Formula	Space group	Case	Functional	Remark	Result
In2GaAs3	C222_1, No. 20	(110) facet, 5.7 Å thick film	r2SCAN meta-GGA	-	E_vac − E_VBM 4.58 eV
ordered Rb0.5K0.5PtO2	Amm2, No. 38	-	HSE06 hybrid DFT	doubtful: it includes the strain energy of another functional's geometry	formation enthalpy -0.90 eV atom⁻¹
reidite (zirconium silicate)	-	Cu_Si, 1 out of 4	BLYP	-	total spin moment per cell 1 Bohr magnetons; largest atomic spin magnetic moment 0.289 Bohr magnetons
MgHfZrAg	P4mm, No. 99	(110) facet, 6.7 Å thick film	HSE06 hybrid DFT	-	workfunction 3.64 eV
Zr5SnSb2	C2/c, No. 15	neutral V_Zr (site 1 of 3), 32 atoms per supercell	r2SCAN+SOC	-	density of states N(E) averaged over approximately E_F ± 0.4 eV 0.688 states/eV per atom
Y8Bi3SbTe4	R-3m, No. 166	Br_Te (site 1 of 2), 1 out of 8	DFT (PBEsol)	-	density of states N(E) averaged over approximately E_F ± 0.4 eV 0.445 states/eV per atom
YFe2Ge2	I4/mmm	Ru substituting for Fe, 1 in 10	r2SCAN meta-GGA	doubtful: it includes the strain energy of another functional's geometry	energy of substitution -0.59 eV
low cristobalite (silica)	-	Se_Si, 1 out of 8	r2SCAN meta-GGA	-	energy of substitution 8.61 eV